2L-SnS2 (antiparallel, AbC AcB → AbC BaC sliding) (under a normal load of 8 GPa, stacking sequence read from the bottom, uppercase = anion) was studied in r²SCAN+rVV10 (remark: not checked against measurements), where its single-layer 2D elastic constant C11 equals 81.4 N/m and its single-layer 2D elastic constant C12 equals 19.9 N/m. a bilayer of α-In2Se3 (fourfold side down) on α-In2Se3 (fourfold side up) sliding from AcBbA BcCaB to AcBbA CaAbC stacking (at -1% biaxial strain, sites lettered from the bottom, anions in capitals) was studied in optB86b-vdW (remark: not checked against measurements), where its single-layer 2D elastic constant C11 equals 70.9 N/m and its single-layer 2D elastic constant C12 equals 30.1 N/m. Within r²SCAN+rVV10, an antiparallel bilayer of PtSe2 sliding from AbC AcB to AbC BaC stacking (sites lettered from the bottom, anions in capitals) (remark: not checked against measurements) is found to have a single-layer 2D elastic constant C11 of 81.9 N/m and a single-layer 2D elastic constant C12 of 22.9 N/m. 2L WS2 (R-type, AbA BcB → AbA CaC sliding) (under a normal load of 1 GPa, stacking sequence read from the bottom, uppercase = anion) was studied in r²SCAN+rVV10 (remark: not checked against measurements), where its single-layer 2D elastic constant C11 equals 159.1 N/m and its single-layer 2D elastic constant C12 equals 35.3 N/m.